Calculated properties

When CF2 adsorbed on Ge(100)-(2×1), with one SH and one H on each dimer, and every SH on the same side of the row (coverage 0.78 per nm², intact) is calculated with r2SCAN+rVV10 (remark: at best metastable, as a reacted form is lower in r2SCAN+rVV10), the net QTAIM charge of the adsorbate is -0.07 e and the adsorption-induced vacuum level shift is -0.01 eV.

We ran RPBE on r2SCAN geometries on Re on W's site in amorphous Ta40W35Si25 (mean over sites) (remark: not checked against measurements; a learned potential made the glass; only 2 sites gave a value; sites were chosen for an easy hop of the host's atom) and found that its binding energy to a neighboring W vacancy (positive = attractive) is 0.05 eV, its jump barrier into an adjacent tungsten vacancy is 1.44 eV and its vacancy-hop activation energy relative to W self-diffusion (migration barrier difference minus binding energy) is -0.03 eV.

We ran r2SCAN meta-GGA on Ag at the Rh(111)/3C-SiC(111) coincidence interface with Si-terminated SiC (0.75 nm² of interface per solute atom, surface cell ratio 4:3, relative rotation 30°, residual SiC strain 0.7% / 0.7%) (remark: this method missed its lab check; an idealized interface, with no sites tried inside the SiC; the conductor would break within itself first) and found that its Rice-Wang change in work of separation per solute atom, solute on the Rh fracture surface (negative if embrittling) is -0.72 eV and its solute-induced change in work of separation, with the solute on the Rh side after fracture is -0.15 J/m^2.

We ran rev-vdW-DF2 on the Si/Ti-terminated C54-TiSi2(131) surface with one top-plane Ti atom replaced by Nb (axis convention a < b < c) and found that its Nb height above the topmost atoms of the clean surface is -0.06 Å, its Nb displacement from the ideal lattice site is 0.03 Å, its nearest Nb–Si separation is 2.56 Å, its nearest Nb–Ti separation is 3.09 Å, its Bader charge on Nb is 0.70 e and its maximum relaxation distance of any host atom is 0.04 Å.

When the B_Si–K_i center in alpha-quartz SiO2 (charge +1, spin 1/2, about C1 symmetry, nucleus: O with 2 Si at 1.59 to 1.62 Å, 2.6 Å from the atom with the most spin) is calculated with HSE06 hybrid DFT, the ¹⁷O Fermi contact term is -2.23 MHz, the axial component of the ¹⁷O hyperfine tensor, (A∥ − A_iso)/2 is -3.56 MHz, the ¹⁷O nuclear quadrupole coupling e²Qq/h is -4.88 MHz, the ηQ is 0.32, the integrated spin magnetization in the atom's Voronoi volume is 0.016 electrons and the PAW-sphere p spin population of the atom is 0.016 electrons.

We ran PBE0-D3(BJ) on r2SCAN+rVV10 geometries on the reaction Ti-O + H2S → Ti-SH + H-O of one molecule with one Ti-O bond in amorphous TiO2 (mean over 2 typical bonds) (remark: barely checked against measurements; a learned potential made the glass; probably about 0.2 eV too low, to judge by coupled cluster on molecules; the search is unsure in glasses with a metal; many such bonds gave no path; the molecule may have easier ways to react; at some sites the attacked bond doesn't fully break; at some sites it includes a lasting rearrangement of the glass) and found that its TS energy (relative to the isolated molecule and bare glass) is 3.19 eV.

We ran RPBE on r2SCAN geometries on the recoil ejection of Zn from the surface of bare amorphous InGaZnO4 (Zn bonded to 3 O atoms of the slab and 1.55 Å lower than the highest atom, initial velocity along the outward normal, 1.16 nm² supercell, T = 0 K) (remark: not checked against measurements; a learned potential made the glass) and found that its energy cost of removing a neutral zinc atom with all atomic positions fixed is 5.42 eV.

We ran transition-state theory on PBEsol with r2SCAN+rVV10's prefactor on an isolated Co adatom on clean β-Si3N4(0001) (remark: the same calculation in r2SCAN+rVV10 missed its lab check on barriers; the adatom is metastable, as it's lower once it enters or rearranges the surface; the surface is metastable, as it has a lower form) and found that its Γ_hop per path in the easiest direction at 25 °C is 5.7e-17 s⁻¹, its Γ_hop per path in the easiest direction at 100 °C is 3.6e-11 s⁻¹, its Γ_hop per path in the easiest direction at 250 °C is 0.00015 s⁻¹ and its Γ_hop per path in the easiest direction at 400 °C is 0.70 s⁻¹.

When gaseous HfCp2(NH2) (name: amidobis(cyclopentadienyl)hafnium) is calculated with binary-encounter-Bethe (BEB) theory on G0W0 levels//ωB97X-D3(BJ) (remark: not checked against measurements), the σ_ion (total, electron impact, 8 eV) is 0.963 Å², the σ_ion (total, electron impact, 10 eV) is 2.45 Å², the σ_ion (total, electron impact, 12 eV) is 4.61 Å², the σ_ion (total, electron impact, 15 eV) is 8.57 Å², the σ_ion (total, electron impact, 20 eV) is 15.5 Å² and the σ_ion (total, electron impact, 30 eV) is 25.2 Å².

When diffusion of the pair of substitutional Mg and a vacancy on Si sites along the (211) twin boundary in C11b MoSi2 is calculated with r2SCAN meta-GGA (remark: not checked against measurements), the energy barrier to migration along [1-20] is 2.05 eV, the energy barrier to migration along [21-5] is 2.05 eV and the lowest-direction migration energy relative to bulk is 1.19 eV.

We ran r2SCAN meta-GGA on La on Zr's site next to a vacancy of O in HfZrO4 in Pc (polar orthorhombic phase, Hf and Zr in alternate (001) planes, charge -3, on the O site with 2 Zr at 2.04 to 2.16 Å and 1 Hf at 2.13 Å, atom: Hf with 6 O at 2.05 to 2.51 Å, 2.0 Å from the defect) (remark: the vacancy's electrons may be shared out unevenly) and found that its ground-state partial charge on hafnium from Bader analysis is 1.83 e and its Bader charge difference Δq of Hf (defective minus pristine crystal) is -0.83 e.

We ran HSE06 at r2SCAN's lattice on the S_Si–Te_Si center in Si-I (C3v-symmetric defect, net charge +2) and found that its average S–Si bond length (3 bonds of the defect S, 64-site supercell, single k-point) is 2.281 Å.

When Fe_i in CuAu-I GaAlAs2 (chemically ordered alloy) is calculated with r2SCAN with HSE06 band edges (remark: a lower state may be missing; less sure for a partly filled d or f shell; a charge may not be stable), the ε(2+/1+) − Ev is 0.23 eV and the Ec − ε(2+/1+) is 1.62 eV.

We ran HSE06 on r2SCAN geometries on a Ga atom (neighbours O at 1.82, 1.87, 1.94 and 1.97 Å; nearest metal Ga at 2.84 Å; 1.64 Å from the defect) at an O vacancy with one H 2.3 Å away (charge 0; as H on metal; the missing O was bonded to 3 Ga; the metals nearest to the vacant site are Ga at 1.6 Å, Ga at 1.7 Å, Ga at 1.9 Å, Zn at 3.2 Å and Ga at 3.3 Å) in amorphous gallium-zinc oxide (5:1 Ga:Zn) (remark: a learned potential made the glass; this form is never the stable one in HSE06) and found that its s-like net spin within the atom's PAW radius is 0.035 electrons, its atomic p spin population (PAW sphere) is 0.037 electrons and its atomic d spin population ρd within the PAW radius is 0.015 electrons.

We ran rev-vdW-DF2 on SiH3SiHSiH3 on CH2CHCH2-covered, Si-terminated NiSi2(111) (CH2CHCH2 coverage 5.2 nm⁻²) (A = 1.15 nm²) (remark: the surface itself rearranges; the layer has a lower arrangement that the search missed; the search may have missed a lower arrangement of the layer) and found that its shortest Si_ads–Si_surf distance is 2.51 Å, its longest Si–H bond in the adsorbed species is 1.50 Å and its silicon–silicon bond length in the adsorbate is 2.38 Å.

When the Ca_Hf–S_O center in monoclinic HfO2 in #14 (charge -1, spin 1/2, on the O site with 3 Hf at a mean 2.08 Å, about C1 symmetry, nucleus: O with 3 Hf at 2.09 to 2.20 Å and 1 Ca at 2.35 Å, 2.94 Å from the atom with the most spin) is calculated with HSE06 hybrid DFT (remark: this charge is never the stable one), the ¹⁷O HFC principal value Aii (lowest in magnitude) is -8.11 MHz, the intermediate-magnitude principal value of the ¹⁷O hyperfine tensor is -8.16 MHz, the ¹⁷O HFC principal value Aii (greatest in magnitude) is -24.5 MHz and the core contribution to the ¹⁷O Fermi contact term is 4.38 MHz.

We ran PBEsol on HSE06 geometries on Ni_B in cubic BN in #216 (charge +1, spin 1, about Cs symmetry, nucleus: B with 4 N at 1.53 to 1.57 Å, 2.61 Å from the atom with the most spin, mean of 2 alike) and found that its isotropic ¹¹B hyperfine coupling constant is -1.39 MHz, its axial part b of the boron-11 hyperfine tensor (where A∥ = a + 2b) is 1.28 MHz, its ¹¹B quadrupolar coupling constant CQ is -0.22 MHz and its integrated spin magnetization in the atom's Voronoi volume is 0.007 electrons.

We ran TASK on substitutional N on an O site with added H near the amorphous Al2O3/amorphous InGaZnO4 interface (depth in a-InGaZnO4 = 2.7 Å, relative to interface 2) (remark: one site in one model; a metastable level in HSE06; the glass itself may hold the carrier; the passivant doesn't stay bonded at the defect; a nearby site is lower; a lower state of another sort isn't counted; includes a wider rearrangement of the stack; an unsure charge correction; the same calculation in HSE06 missed its lab check) and found that its ε(+5/+4) − E_VBM, a-InGaZnO4 is 0.86 eV.

When the gas-phase proton-transfer reaction WO2ClF + HF → WO2F2 + HCl is calculated with r2SCAN-D4//ωB97X-D3(BJ) (remark: the same calculation in ωB97M-V missed its lab check on activation energies), the activation enthalpy at 298 K relative to the separated reactants on the singlet surface is 12.1 kJ mol⁻¹.

We ran HSE06 ΔSCF on r2SCAN+rVV10 geometries on an O atom (in a molecule with no bond to the surface; bonded to P; accepting 2 H bonds from O) of intact adsorbed BuPO3H2 on hydroxyl-terminated α-Al2O3(0001) at a bridging OH coverage of 15.3 nm⁻² (adsorbed at a surface density of 0.73 × 10¹⁴ per cm²) (remark: its lab check passed, but had no case like this) and found that its EB(O 1s) (adsorbate-free surface E_vac = 0, calibrated to one experimental line) is 535.17 eV and its XPS chemical shift of O 1s from the substrate component is 1.02 eV.

We ran r2SCAN+rVV10//rev-vdW-DF2 on the reaction TiCpCl3* → TiCpCl2* + Cl* on Al-terminated Al3Ti(110) precovered with 2.9 CH3CH(CH2)CH3 per nm² (A = 1.4 nm²) (remark: the same calculation in rev-vdW-DF2 missed its lab check on clean surfaces' barriers; the layer rearranges into a higher form than its reference, and a lower one may exist; the search may have missed a lower arrangement of the layer; any barrier to entering the layer is left out) and found that its ETS relative to the gas-phase reactant is -0.75 eV.

We ran rev-vdW-DF2 on the reaction Ir(MeCp)(chd)(g) + 27/2 O2(g) → Ir(s) + 12 CO2(g) + 9/2 H2(g) + 3 H2O(g) (chd: 1,3-cyclohexadiene) (remark: this method missed its lab check, putting depositions too far uphill) and found that its electronic energy change of the reaction, ΔE is -55.26 eV, its Gibbs reaction energy at 200 °C, all gases at 1 bar each is -58.45 eV, its Gibbs reaction energy at 300 °C, all gases at 1 bar each is -59.02 eV and its Gibbs reaction energy at 400 °C, all gases at 1 bar each is -59.62 eV.

When the cathodic half-reaction [Cu(C3H5O3)(H2O)4]⁺ + e⁻ → [Cu(C3H5O3)(H2O)2] + 2 H2O in aqueous medium (ligand, in any protonation state: L-lactate) is calculated with ωB97M-V/SMD//B3LYP-D4 with no outer waters and a literature proton hydration energy (remark: this method missed its lab check; the method's mean absolute error on like measurements is 0.49 V), the standard reduction potential E° versus the standard hydrogen electrode is 0.54 V.

We ran DD-PBE0 on HSE06 geometries on the Si_La–Vac_La center in hexagonal La2O3 in #164 (charge -1, spin 1/2, about C1 symmetry, nucleus: La with 7 O at 2.37 to 3.04 Å, 3.04 Å from the atom with the most spin) (remark: this charge is never the stable one) and found that its integrated spin magnetization in the atom's Voronoi volume is 0.000 electrons.